Relaxed structures from a DFT study of interstitial H near the interface of HfO2 on GaN(0001)

They can include metastable forms and reference structures, such as a clean host or a free molecule. Learned potentials proposed many of the starting structures, and made any amorphous part.

A periodic cell (Ga75H5Hf36N75O73, charge +1), relaxed in r2SCAN:
264
Lattice="11.4785 0 0 -0.4415 11.47 0 0.3635 -0.1144 23.3649" pbc="T T T"
N 6.715 0.422 0.077
N 8.944 2.605 0.078
N 5.771 3.383 0.083
N 2.563 3.976 0.105
N 10.969 4.726 0.139
N 4.891 6.381 0.112
N 1.83 7.031 0.128
N 10.24 7.874 0.08
N 0.995 10.265 0.098
N 0.563 1.594 0.18
N 6.993 8.638 0.199
N 4.163 9.354 0.204
N 8.004 5.64 0.265
N 9.325 10.929 0.317
N 3.667 0.984 0.365
Ga 0.542 8.446 0.642
Ga 4.365 4.572 0.711
Ga 8.809 9.08 0.7
Ga 2.799 10.601 0.749
Ga 8.479 0.848 0.772
Ga 10.726 2.914 0.806
Ga 7.541 3.79 0.772
Ga 1.251 5.257 0.762
Ga 9.829 6.111 0.808
Ga 5.837 10.082 0.829
Ga 5.392 1.631 0.864
Ga 2.24 2.204 0.884
Ga 6.625 6.863 0.932
Ga 3.561 7.615 0.852
Ga -0.343 11.392 0.974
N 8.466 0.762 2.744
N 4.433 4.581 2.723
N 1.343 5.319 2.744
N 0.478 8.425 2.668
N 8.874 9.139 2.713
N 5.378 1.545 2.801
N 2.263 2.261 2.828
N 10.672 3.005 2.784
N 7.57 3.817 2.751
N 9.771 6.103 2.772
N 6.658 6.86 2.843
N 3.565 7.627 2.801
N 5.822 9.978 2.792
N 2.728 10.671 2.752
N -0.379 11.419 2.876
Ga 1.751 7.137 3.213
Ga 6.711 0.277 3.419
Ga 3.61 0.985 3.396
Ga 8.895 2.534 3.4
Ga 5.791 3.339 3.389
Ga 2.687 4.057 3.39
Ga 11.071 4.799 3.398
Ga 8.012 5.588 3.419
Ga 4.886 6.341 3.414
Ga 10.204 7.896 3.358
Ga 7.126 8.67 3.401
Ga 4.056 9.425 3.389
Ga 0.981 10.155 3.402
Ga 9.304 10.913 3.4
Ga 0.498 1.751 3.454
H 2.609 6.381 4.941
N 5.798 3.317 5.349
N 1.9 7.018 5.328
N 10.24 7.865 5.34
N 6.709 0.245 5.365
N 3.605 0.992 5.352
N 0.5 1.751 5.399
N 8.892 2.519 5.368
N 2.692 4.074 5.366
N 11.066 4.797 5.372
N 8.009 5.59 5.375
N 4.897 6.366 5.377
N 7.141 8.644 5.365
N 4.066 9.429 5.358
N 0.974 10.136 5.365
N 9.332 10.916 5.361
Ga 8.468 0.732 6.014
Ga 5.377 1.514 5.97
Ga 2.279 2.259 5.982
Ga 10.642 3.014 6.036
Ga 7.571 3.799 5.996
Ga 4.475 4.571 6.004
Ga 9.768 6.091 6.016
Ga 6.688 6.866 6.009
Ga 0.457 8.419 6.026
Ga 8.897 9.145 6.021
Ga 5.836 9.937 6.003
Ga 2.735 10.687 6.001
Ga 11.096 11.43 5.995
Ga 1.303 5.223 6.088
Ga 3.691 7.708 6.086
N 11.545 -0.031 7.946
N 5.388 1.49 7.909
N 2.282 2.264 7.926
N 7.587 3.792 7.947
N 4.488 4.57 7.942
N 2.725 10.671 7.944
N 8.474 0.714 7.966
N 10.672 3.036 8.007
N 1.373 5.317 8.01
N 9.779 6.092 7.976
N 6.678 6.87 7.969
N 3.591 7.63 7.998
N 0.507 8.36 7.952
N 8.904 9.144 7.977
N 5.812 9.907 7.952
Ga 3.624 0.999 8.544
Ga 5.81 3.268 8.541
Ga 6.698 0.215 8.593
Ga 0.535 1.74 8.603
Ga 8.891 2.494 8.591
Ga 2.738 4.031 8.572
Ga 8.001 5.586 8.592
Ga 4.92 6.343 8.622
Ga 1.828 7.107 8.629
Ga 7.134 8.657 8.644
Ga 4.058 9.424 8.626
Ga 0.952 10.177 8.57
Ga 9.359 10.92 8.646
Ga 11.079 4.83 8.671
Ga 10.198 7.867 8.652
N 6.702 0.197 10.536
N 3.644 1.002 10.463
N 5.814 3.25 10.463
N 2.767 4.028 10.498
N 7.98 5.58 10.537
N 0.938 10.185 10.498
N 0.566 1.755 10.572
N 8.893 2.474 10.557
N 4.882 6.348 10.577
N 1.801 7.109 10.597
N 10.192 7.871 10.604
N 7.12 8.673 10.595
N 4.034 9.413 10.566
N 9.38 10.926 10.608
N 11.103 4.847 10.668
Ga 2.37 2.256 11.143
Ga 10.672 3.015 11.088
Ga 7.549 3.775 11.059
Ga 4.53 4.52 11.141
Ga 0.469 8.441 11.134
Ga 2.708 10.714 11.094
Ga 8.443 0.661 11.182
Ga 5.398 1.488 11.168
Ga 1.47 5.268 11.156
Ga 6.674 6.889 11.16
Ga 3.569 7.651 11.208
Ga 11.58 -0.03 11.264
Ga 9.699 6.112 11.312
Ga 5.777 9.939 11.286
Ga 8.883 9.152 11.355
O 10.592 2.796 12.935
O 7.51 3.664 12.921
H 8.87 9.235 12.904
O 2.493 11.029 12.867
O 5.366 1.278 12.967
O 2.503 2.383 13.029
O 4.814 4.215 12.958
O 2.073 5.264 12.956
O 6.411 6.892 12.995
O 0.623 8.624 13
O 0.327 0.08 13.131
O 8.303 0.602 13.101
O 9.236 6.234 13.077
O 3.387 7.867 13.084
O 5.632 9.926 13.138
Hf 8.81 2.462 13.914
Hf 1.533 7.043 13.899
Hf 0.694 1.932 13.996
Hf 6.461 5.096 14.098
Hf 3.917 0.827 14.17
Hf 5.138 8.032 14.193
Hf 1.226 10.196 14.344
Hf 3.363 4.346 14.357
O 4.712 6.029 14.621
Hf 6.876 11.081 14.642
O 11.437 5.978 14.678
Hf 9.429 6.188 15.017
O 6.818 9 14.972
O 8.929 4.107 15.058
O 1.876 0.806 15.163
O 1.485 3.413 15.203
O 3.082 10.444 15.164
O 10.456 1.845 15.372
O 2.419 5.919 15.433
O 5.559 0.392 15.549
O 7.747 1.701 15.525
O 3.978 2.535 15.458
O 1.449 8.28 15.483
O 7.432 6.329 15.582
O 6.027 4.096 15.783
O 11.323 10.164 15.802
O 8.547 10.722 15.869
O 4.293 8.375 16.117
O 9.696 7.94 16.229
Hf 0.696 4.949 16.329
Hf 10.706 0.178 16.677
Hf 6.005 2.223 16.705
Hf 7.834 8.836 16.652
Hf 9.361 3.139 16.91
O 9.983 5.259 16.852
Hf 4.19 10.388 16.853
Hf 2.518 2.21 17.042
Hf 2.982 7.129 17.011
O 6.238 10.175 17.119
Hf -0.003 8.593 17.18
O 4.651 5.862 17.313
O 2.428 4.347 17.364
Hf 6.679 5.462 17.422
O 0.72 6.596 17.518
O 0.839 1.205 17.553
O 7.534 3.448 17.592
O 11.383 3.61 17.618
O 3.548 0.512 17.705
O 6.892 7.508 17.909
O 2.062 8.908 17.862
O 9.795 1.433 18.045
O 4.423 2.826 18.104
O 10.646 10.206 18.199
O 6.117 0.924 18.354
O 8.207 9.579 18.655
Hf 3.828 4.727 18.796
O 8.419 5.798 18.805
O 4.433 9.835 18.844
Hf 10.395 5.617 18.854
O 3.069 6.723 19.082
O 10.414 7.652 19.118
Hf 6.387 10.573 19.148
Hf 11.521 2.262 19.192
O 5.867 4.847 19.25
O 2.132 2.718 19.326
Hf 4.316 1.142 19.622
O 10.052 3.716 19.63
Hf 7.926 7.59 19.702
Hf 2.855 8.945 19.712
Hf 9.644 10.486 19.948
O 11.394 0.575 20.322
O 2.347 10.744 20.337
O 8.357 0.172 20.424
O 6.448 8.927 20.427
O 5.705 0.053 20.738
O 5.532 2.506 20.698
O 1.341 5.129 20.718
O 1.346 7.911 20.835
O 3.891 4.707 20.952
O 9.035 8.757 21.002
O 10.049 5.9 21.066
O 3.998 7.938 21.127
Hf 6.148 4.409 21.157
O 6.893 6.464 21.169
O 11.169 9.869 21.238
O 2.951 1.493 21.343
O 11.666 2.864 21.288
O 7.921 3.415 21.269
Hf 10.833 7.835 21.276
Hf 2.133 3.351 21.417
Hf 2.629 6.445 21.392
Hf 7.082 1.332 21.485
Hf 1.439 -0.044 21.605
Hf 9.974 3.927 21.658
Hf 5.789 8.029 22.035
H 8.264 5.761 22.637
H 3.981 0.976 22.712
H 9.794 10.819 22.67

A periodic cell (Ga75H5Hf36N75O73, charge +1), relaxed in r2SCAN:
264
Lattice="11.4785 0 0 -0.4415 11.47 0 0.3635 -0.1144 23.3649" pbc="T T T"
N 8.913 2.636 0.027
N 10.285 7.944 0.039
N 6.726 0.437 0.074
N 0.638 1.63 0.089
N 5.783 3.41 0.094
N 4.907 6.415 0.136
N 1.021 10.287 0.09
N 2.626 3.999 0.162
N 8.007 5.646 0.195
N 1.915 7.122 0.151
N 7.033 8.657 0.195
N 4.195 9.381 0.203
N 3.672 1.015 0.312
N 9.356 10.985 0.297
N 11.051 4.784 0.529
Ga 10.718 2.848 0.666
Ga 9.781 6.233 0.716
Ga 0.587 8.47 0.69
Ga 8.844 9.131 0.697
Ga 2.822 10.626 0.743
Ga 8.479 0.874 0.777
Ga 7.54 3.814 0.791
Ga 4.407 4.603 0.763
Ga 1.423 5.368 0.777
Ga 5.865 10.098 0.84
Ga 5.399 1.653 0.857
Ga 2.283 2.24 0.915
Ga 6.648 6.889 0.946
Ga 3.603 7.664 0.922
Ga -0.299 11.423 0.951
Ga 11.05 4.787 2.578
N 8.473 0.779 2.74
N 10.666 2.928 2.71
N 9.731 6.172 2.717
N 0.528 8.411 2.701
N 8.905 9.164 2.704
N 2.749 10.691 2.741
N 5.388 1.558 2.791
N 2.28 2.275 2.841
N 7.594 3.837 2.755
N 4.46 4.597 2.752
N 1.403 5.352 2.776
N 6.679 6.875 2.847
N 3.594 7.646 2.844
N 5.843 9.99 2.793
N -0.352 11.44 2.85
Ga 6.721 0.287 3.423
Ga 3.624 0.994 3.414
Ga 8.912 2.545 3.41
Ga 5.811 3.349 3.403
Ga 2.705 4.079 3.428
Ga 8.031 5.61 3.438
Ga 4.904 6.359 3.447
Ga 1.805 7.13 3.424
Ga 10.241 7.919 3.379
Ga 7.155 8.687 3.406
Ga 4.074 9.444 3.412
Ga 0.999 10.161 3.412
Ga 9.329 10.937 3.394
Ga 0.516 1.764 3.464
H 11.166 4.838 4.603
N 6.718 0.25 5.366
N 3.616 1.002 5.363
N 0.511 1.773 5.404
N 8.921 2.539 5.374
N 5.828 3.318 5.355
N 2.723 4.076 5.385
N 8.032 5.606 5.388
N 4.928 6.367 5.39
N 1.831 7.126 5.386
N 10.231 7.896 5.354
N 7.151 8.66 5.365
N 4.064 9.422 5.367
N 0.968 10.169 5.371
N 9.344 10.94 5.354
N 11.117 4.833 5.613
Ga 11.552 -0.029 6
Ga 8.476 0.744 6.013
Ga 5.39 1.519 5.976
Ga 2.291 2.277 5.997
Ga 7.594 3.814 6.006
Ga 4.501 4.581 6.003
Ga 6.692 6.887 6.02
Ga 3.604 7.648 6.013
Ga 0.508 8.394 6.029
Ga 8.906 9.168 6.024
Ga 5.828 9.931 6.004
Ga 2.736 10.685 6.001
Ga 10.663 3 6.093
Ga 1.454 5.362 6.084
Ga 9.759 6.157 6.067
N 5.399 1.494 7.913
N 2.289 2.27 7.94
N 4.504 4.574 7.943
N 2.728 10.674 7.946
N 11.547 -0.015 7.954
N 8.481 0.725 7.966
N 10.681 3.04 8.046
N 7.601 3.8 7.955
N 1.406 5.338 8.028
N 9.782 6.112 8.013
N 6.688 6.878 7.979
N 3.592 7.629 7.974
N 0.495 8.381 7.987
N 8.904 9.16 7.985
N 5.819 9.911 7.953
Ga 3.633 0.997 8.536
Ga 5.819 3.275 8.538
Ga 6.707 0.213 8.589
Ga 0.548 1.743 8.62
Ga 8.896 2.499 8.606
Ga 2.752 4.042 8.574
Ga 8.005 5.595 8.605
Ga 4.918 6.356 8.611
Ga 1.835 7.132 8.637
Ga 4.061 9.411 8.602
Ga 0.951 10.181 8.568
Ga 9.363 10.93 8.649
Ga 11.107 4.851 8.666
Ga 10.204 7.893 8.671
Ga 7.138 8.664 8.651
N 6.714 0.19 10.533
N 3.656 0.993 10.455
N 5.819 3.25 10.461
N 2.78 4.023 10.504
N 7.981 5.576 10.546
N 0.94 10.185 10.5
N 0.573 1.753 10.593
N 8.897 2.471 10.572
N 4.887 6.348 10.577
N 1.806 7.111 10.616
N 10.189 7.877 10.626
N 7.124 8.669 10.607
N 4.042 9.407 10.557
N 9.382 10.926 10.616
N 11.113 4.852 10.673
Ga 5.41 1.484 11.142
Ga 2.387 2.248 11.129
Ga 10.677 3.022 11.082
Ga 7.55 3.773 11.06
Ga 4.539 4.521 11.145
Ga 0.472 8.441 11.133
Ga 2.714 10.704 11.072
Ga 8.447 0.658 11.19
Ga 1.484 5.266 11.153
Ga 6.676 6.884 11.165
Ga 3.577 7.65 11.207
Ga 11.585 -0.04 11.26
Ga 9.702 6.112 11.308
Ga 5.778 9.934 11.287
Ga 8.882 9.154 11.369
O 5.396 1.262 12.942
O 10.589 2.797 12.937
O 7.5 3.64 12.919
H 8.858 9.252 12.919
O 2.494 10.999 12.853
O 2.528 2.323 13.014
O 4.828 4.211 12.968
O 2.102 5.25 12.956
O 6.409 6.861 13.006
O 0.624 8.612 13.005
O 0.329 0.042 13.135
O 8.307 0.594 13.121
O 9.207 6.225 13.07
O 3.393 7.854 13.092
O 5.642 9.914 13.146
Hf 0.697 1.902 13.945
Hf 8.813 2.456 13.909
Hf 1.533 7.02 13.887
Hf 3.95 0.788 14.115
Hf 6.476 5.072 14.113
Hf 5.136 8.003 14.196
Hf 1.232 10.165 14.336
Hf 3.382 4.339 14.371
O 4.719 6.014 14.643
O 11.419 5.959 14.645
Hf 6.901 11.037 14.651
O 8.859 4.11 15.045
Hf 9.409 6.196 15.003
O 6.83 8.97 14.971
O 1.47 3.399 15.109
O 3.096 10.419 15.141
O 1.884 0.807 15.178
O 10.463 1.833 15.36
O 4.02 2.481 15.411
O 2.406 5.903 15.426
O 5.586 0.361 15.532
O 1.439 8.264 15.476
O 7.761 1.714 15.571
O 7.413 6.335 15.625
O 5.981 4.084 15.805
O -0.128 10.174 15.814
O 8.573 10.695 15.885
O 4.285 8.332 16.13
O 9.701 7.932 16.23
Hf 0.674 4.892 16.273
Hf 10.705 0.181 16.676
Hf 6.01 2.191 16.703
Hf 7.82 8.774 16.666
O 9.949 5.259 16.799
Hf 4.213 10.342 16.821
Hf 2.539 2.095 16.898
Hf 9.3 3.114 16.905
Hf 2.957 7.079 17.024
O 6.268 10.164 17.102
O 2.429 4.189 17.229
Hf 0.014 8.579 17.169
O 4.555 5.805 17.345
Hf 6.585 5.456 17.445
O 0.728 6.536 17.464
O 0.872 1.26 17.636
O 7.484 3.448 17.611
O 11.302 3.613 17.587
O 3.537 0.41 17.677
O 2.067 8.86 17.873
O 9.781 1.426 18.03
O 6.819 7.508 17.95
O 4.271 2.689 18.173
O 10.674 10.212 18.192
O 6.138 0.913 18.355
O 8.235 9.542 18.647
Hf 3.67 4.599 18.822
Hf 10.341 5.629 18.76
O 8.377 5.82 18.752
O 4.463 9.84 18.832
O 2.954 6.601 19.128
O 10.527 7.633 19.077
Hf 6.43 10.547 19.131
Hf 11.507 2.351 19.218
O 5.75 4.754 19.247
O 1.85 3.322 19.509
Hf 4.334 0.994 19.624
O 9.953 3.741 19.566
Hf 7.903 7.572 19.743
Hf 2.883 8.932 19.709
Hf 9.682 10.494 19.928
O 11.435 0.614 20.314
O 8.383 0.164 20.406
O 2.459 10.744 20.366
O 6.492 8.936 20.455
O 5.752 -0.017 20.741
O 5.465 2.424 20.759
O 1.414 7.97 20.855
O 3.797 4.689 20.985
O 9.949 5.935 21.024
O 9.096 8.739 20.957
O 2.822 1.574 21.118
O 4.058 7.968 21.081
O 7.824 3.379 21.191
Hf 6.005 4.357 21.153
O 6.842 6.429 21.154
Hf 10.903 7.816 21.232
O 11.215 9.869 21.181
O 1.165 5.282 21.346
O 11.45 2.927 21.37
Hf 2.681 6.469 21.441
Hf 7.086 1.299 21.476
Hf 1.473 -0.045 21.57
Hf 1.95 3.402 21.569
Hf 9.755 3.965 21.558
Hf 5.795 8.042 22.062
H 8.162 5.787 22.587
H 9.804 10.88 22.648
H 4.001 1.022 22.662

A periodic cell (Ga75H5Hf36N75O73, charge +1), relaxed in r2SCAN:
264
Lattice="11.4785 0 0 -0.4415 11.47 0 0.3635 -0.1144 23.3649" pbc="T T T"
N 6.706 0.413 0.078
N 8.933 2.594 0.068
N 5.766 3.374 0.08
N 2.561 3.963 0.092
N 10.953 4.715 0.124
N 4.881 6.376 0.118
N 1.82 7.02 0.118
N 10.231 7.867 0.075
N 0.99 10.256 0.094
N 0.556 1.581 0.172
N 6.986 8.632 0.202
N 4.154 9.34 0.218
N 7.994 5.635 0.266
N 9.32 10.92 0.315
N 3.661 0.972 0.364
Ga 0.535 8.437 0.646
Ga 4.359 4.565 0.706
Ga 1.24 5.241 0.743
Ga 8.803 9.073 0.7
Ga 8.473 0.838 0.768
Ga 10.717 2.9 0.795
Ga 7.536 3.783 0.767
Ga 9.822 6.106 0.803
Ga 5.83 10.075 0.832
Ga 2.79 10.591 0.751
Ga 5.384 1.624 0.863
Ga 2.234 2.194 0.877
Ga 6.616 6.858 0.935
Ga 3.542 7.601 0.863
Ga -0.348 11.38 0.972
N 8.46 0.754 2.74
N 7.565 3.811 2.747
N 4.43 4.577 2.721
N 1.327 5.279 2.708
N 0.473 8.411 2.656
N 8.867 9.134 2.713
N 5.372 1.542 2.8
N 2.26 2.25 2.82
N 10.662 2.987 2.77
N 9.766 6.098 2.765
N 6.648 6.855 2.849
N 3.535 7.611 2.819
N 5.813 9.971 2.797
N 2.724 10.662 2.756
N -0.382 11.408 2.874
Ga 1.712 7.081 3.232
Ga 6.706 0.275 3.412
Ga 3.604 0.977 3.395
Ga 0.495 1.742 3.447
Ga 8.89 2.526 3.394
Ga 5.787 3.337 3.386
Ga 2.682 4.051 3.381
Ga 11.059 4.78 3.383
Ga 8.01 5.583 3.41
Ga 4.869 6.339 3.407
Ga 10.203 7.894 3.361
Ga 7.123 8.666 3.4
Ga 4.045 9.41 3.379
Ga 0.975 10.138 3.404
Ga 9.302 10.908 3.398
H 2.657 6.926 5.205
N 1.642 7.001 5.238
N 5.798 3.327 5.348
N 10.233 7.878 5.344
N 6.716 0.267 5.36
N 3.608 0.992 5.353
N 0.499 1.753 5.393
N 8.89 2.52 5.362
N 2.702 4.066 5.352
N 11.054 4.779 5.355
N 8.023 5.584 5.368
N 4.918 6.368 5.381
N 7.141 8.651 5.369
N 4.084 9.451 5.359
N 0.972 10.151 5.367
N 9.332 10.921 5.359
Ga 8.477 0.741 6.013
Ga 5.374 1.525 5.968
Ga 2.277 2.261 5.976
Ga 10.642 3.014 6.029
Ga 7.575 3.798 5.994
Ga 4.466 4.571 6.004
Ga 1.312 5.233 6.016
Ga 9.787 6.096 6.005
Ga 6.74 6.861 6.011
Ga 0.491 8.404 6.016
Ga 8.91 9.148 6.021
Ga 5.872 9.978 6.004
Ga 2.725 10.694 6.006
Ga 11.1 11.432 5.991
Ga 3.981 7.792 6.202
N 11.546 -0.023 7.945
N 5.391 1.496 7.908
N 2.284 2.271 7.922
N 7.591 3.799 7.945
N 4.492 4.576 7.941
N 2.728 10.678 7.949
N 8.477 0.721 7.965
N 10.675 3.042 8.002
N 1.384 5.329 7.966
N 9.786 6.1 7.968
N 6.685 6.875 7.971
N 3.617 7.642 8.029
N 0.507 8.377 7.961
N 8.905 9.152 7.979
N 5.816 9.915 7.954
Ga 3.625 1.011 8.544
Ga 5.815 3.272 8.541
Ga 6.704 0.227 8.597
Ga 0.537 1.747 8.599
Ga 8.898 2.502 8.591
Ga 2.733 4.043 8.558
Ga 11.094 4.839 8.65
Ga 8.016 5.59 8.592
Ga 1.821 7.112 8.609
Ga 10.206 7.877 8.648
Ga 0.949 10.184 8.572
Ga 9.363 10.927 8.646
Ga 4.94 6.328 8.651
Ga 7.142 8.664 8.65
Ga 4.063 9.458 8.657
N 6.706 0.204 10.538
N 3.648 1.011 10.463
N 5.819 3.256 10.462
N 2.77 4.036 10.488
N 7.987 5.586 10.536
N 0.942 10.195 10.501
N 0.569 1.762 10.57
N 8.898 2.481 10.556
N 4.892 6.352 10.592
N 1.811 7.116 10.581
N 10.197 7.878 10.603
N 7.124 8.679 10.599
N 4.039 9.425 10.583
N 9.383 10.933 10.608
N 11.111 4.855 10.653
Ga 2.372 2.266 11.139
Ga 10.677 3.025 11.083
Ga 7.554 3.782 11.06
Ga 4.531 4.52 11.145
Ga 1.476 5.277 11.148
Ga 0.476 8.447 11.127
Ga 2.707 10.726 11.1
Ga 8.448 0.669 11.184
Ga 5.401 1.495 11.17
Ga 6.687 6.895 11.17
Ga 3.572 7.656 11.211
Ga 11.583 -0.022 11.264
Ga 9.71 6.118 11.307
Ga 5.785 9.947 11.296
Ga 8.891 9.158 11.357
O 10.594 2.803 12.931
O 7.512 3.668 12.921
O 2.075 5.272 12.949
H 8.874 9.24 12.905
O 2.494 11.039 12.871
O 5.366 1.283 12.968
O 2.503 2.393 13.025
O 4.815 4.214 12.96
O 6.42 6.894 13.002
O 0.63 8.628 12.995
O 0.327 0.084 13.131
O 8.305 0.606 13.102
O 9.247 6.237 13.074
O 3.39 7.87 13.085
O 5.636 9.932 13.145
Hf 8.813 2.465 13.914
Hf 1.533 7.046 13.9
Hf 0.695 1.936 13.994
Hf 6.461 5.094 14.101
Hf 3.919 0.832 14.175
Hf 5.14 8.033 14.197
Hf 1.228 10.2 14.345
Hf 3.359 4.348 14.355
O 4.713 6.031 14.619
Hf 6.879 11.084 14.646
O 11.438 5.982 14.679
Hf 9.43 6.19 15.016
O 6.819 9.001 14.976
O 8.929 4.11 15.058
O 1.877 0.811 15.161
O 1.485 3.418 15.199
O 3.084 10.448 15.165
O 10.458 1.847 15.368
O 2.42 5.921 15.432
O 7.75 1.705 15.526
O 3.976 2.54 15.457
O 1.45 8.283 15.482
O 5.561 0.397 15.55
O 7.434 6.33 15.582
O 6.029 4.097 15.786
O 11.324 10.165 15.801
O 8.548 10.723 15.87
O 4.293 8.378 16.117
O 9.696 7.942 16.228
Hf 0.696 4.952 16.329
Hf 10.706 0.18 16.675
Hf 6.007 2.225 16.709
Hf 7.834 8.837 16.655
Hf 9.362 3.141 16.911
O 9.985 5.26 16.852
Hf 4.191 10.391 16.854
Hf 2.517 2.212 17.043
Hf 2.98 7.133 17.01
O 6.239 10.178 17.12
Hf -0.005 8.595 17.182
O 4.652 5.866 17.311
O 2.427 4.351 17.364
Hf 6.681 5.465 17.422
O 0.72 6.599 17.517
O 0.84 1.201 17.551
O 7.535 3.449 17.595
O 11.387 3.604 17.61
O 3.548 0.515 17.703
O 6.889 7.51 17.911
O 2.059 8.911 17.86
O 9.795 1.434 18.043
O 4.424 2.829 18.102
O 10.64 10.208 18.197
O 6.115 0.924 18.355
O 8.202 9.579 18.659
Hf 3.83 4.731 18.791
O 8.418 5.802 18.805
O 4.43 9.837 18.844
Hf 10.396 5.623 18.854
O 3.07 6.727 19.078
O 10.415 7.657 19.115
Hf 11.52 2.26 19.188
O 5.868 4.848 19.248
Hf 6.383 10.573 19.152
O 2.135 2.709 19.319
Hf 4.312 1.142 19.622
O 10.053 3.718 19.621
Hf 7.918 7.59 19.707
Hf 2.851 8.949 19.712
Hf 9.64 10.486 19.948
O 11.39 0.574 20.319
O 2.342 10.747 20.335
O 8.353 0.172 20.426
O 6.441 8.927 20.433
O 5.701 0.053 20.741
O 5.528 2.506 20.696
O 1.338 5.128 20.704
O 1.34 7.912 20.827
O 3.888 4.71 20.947
O 9.03 8.756 21.002
O 10.046 5.9 21.061
O 3.991 7.941 21.128
Hf 6.145 4.407 21.154
O 6.885 6.463 21.173
O 11.163 9.87 21.238
O 2.949 1.491 21.343
O 11.668 2.864 21.281
O 7.918 3.417 21.264
Hf 10.829 7.836 21.277
Hf 2.136 3.35 21.407
Hf 2.621 6.446 21.384
Hf 7.078 1.333 21.488
Hf 1.433 -0.043 21.607
Hf 9.973 3.925 21.652
Hf 5.779 8.025 22.04
H 8.254 5.756 22.638
H 3.979 0.962 22.71
H 9.79 10.808 22.668
